DFT results

formula & system & theory & result \\
\hline
the gas-phase abstraction Cu(dmap)2 + OH → Cu(CH3N(CH2)CH2CH(CH3)O)(dmap) + H2O & dmap: 1-dimethylamino-2-propoxide & ωB97X-D3(BJ) & distance between the C and H atoms of the reacting bond in the first reactant 1.10 Å; C-H Mayer BO (reacting bond, reactant 1) 0.96; Hirshfeld charge of Cu in the first reactant 0.57 e; Hirshfeld partial charge on C at the reaction center of the first reactant -0.07 e \\
the reactant complex of the gas-phase abstraction Cu(P(CH3)3)Cp + H → Cu(P(CH2)(CH3)2)Cp + H2 & doublet & ωB97X-D3(BJ) & distance between the C and H atoms whose bond is broken in the reaction 1.10 Å; Mayer bond order for the carbon–hydrogen bond that undergoes cleavage in the reaction 0.94; interatomic distance for the H-H bond made in the reaction 2.92 Å; MBO(H–H) for the bond made in the reaction 0.00 \\